First-principles data

1. ruthenium(0001) in contact with rock salt-type titanium carbide (001): r2SCAN+rVV10 ideal work of separation 3.82 J/m², effective work of adhesion min(W_sep, 2γ_metal) 3.82 J/m², contact angle (CA) 79.7 degrees, separation between the metal and substrate slabs 1.53 Å